Calculated properties

When ordered CdS0.75Te0.25 (Cm, no. 8) is calculated with r2SCAN+rVV10, the volume per atom is 27.2 Å³/atom.
When GaNi4Y (Cmmm, no. 65) is calculated with r2SCAN meta-GGA, the lowest zone-center optical phonon frequency (negative if imaginary) is 109.6 cm⁻¹.
We ran HSE06 hybrid DFT on AuPtY2 (Amm2, no. 38) (in the Y2PtCu lattice) and found that its computed band gap is 0.00 eV.
We ran r2SCAN+SOC on SrCaCd2 (Fm-3m) and found that its ΔE_f is -0.35 eV/atom.
We ran r2SCAN+rVV10 on MnGe2I6 (C2/m, no. 12) and found that its theoretical density is 5.069 g cm⁻³, its average distance from each atom to its closest neighbor is 2.942 Å, its lattice parameter a is 18.33 Å, its b is 4.183 Å, its c lattice constant is 8.453 Å and its ∠(a, c) of the conventional cell is 103.6 degrees.
When YCaPS (R3m, no. 160) is calculated with LC-ωPBE, the computed band gap is 5.60 eV.
When AlAg3B8 (P6/mmm, no. 191) is calculated with r2SCAN meta-GGA, the theoretical density is 6.019 g cm⁻³, the average distance from each atom to its closest neighbor is 2.025 Å, the lattice parameter a is 3.020 Å, the c lattice constant is 15.27 Å and the ⟨d⟩ from the Ag site to its 12 NNs is 2.681 Å.
When Al2YScN4 (P2/m, no. 10) is calculated with TASK, the computed band gap is 1.45 eV.
When IrCa2 (Fm-3m, no. 225) is calculated with DFT (PBEsol), the average DOS within approximately ±0.2 eV of the Fermi level is 0.800 states/eV per atom, the Fermi velocity averaged over the Fermi surface is 3.854 10⁵ m/s, the modulus of rigidity (Hill average) is 21.05 GPa, the Young's modulus (Voigt–Reuss–Hill average) is 55.67 GPa, the stiffness matrix element C11 is 107.0 GPa and the stiffness matrix element C12 is 24.72 GPa.
We ran r2SCAN meta-GGA on AgSr2LaSe4 (P2/m) and found that its m_e* is 0.51 m₀.
We ran PET-OMAD-S (machine-learned potential) on SnPt2Sc (I4/mmm, no. 139) (remark: without LO-TO splitting) and found that its highest-frequency Γ mode without LO–TO splitting is 209 cm⁻¹.
We ran DFT (PBEsol) on CoMg (P4/mmm, no. 123) and found that its lowest zone-center optical phonon frequency (negative if imaginary) is 256.9 cm⁻¹.
When Zn4HgSeTe4 (Cm, no. 8) is calculated with r2SCAN meta-GGA, the ΔE_f is -0.52 eV/atom.
We ran mBJ on PbCd5Se6 (R3) and found that its directional harmonic mean hole mass ⟨1/m_h*⟩⁻¹ is 1.319 m₀.
When 8H-silicon carbide (P63mc, no. 186) (biaxially strained by +0.5% in the (0001) plane) is calculated with DFT (PBEsol), the energy relative to the unstrained structure is 0.925 meV per atom and the ⟨σ_∥⟩ (tension positive) is 2.915 GPa.
We ran PET-OMAD-S (machine-learned potential) on NbW2 (Cmcm, no. 63) (biaxially strained by -2.4% in the (100) plane) and found that its energy relative to the unstrained structure is 22.85 meV per atom and its ⟨σ_∥⟩ (tension positive) is -9.789 GPa.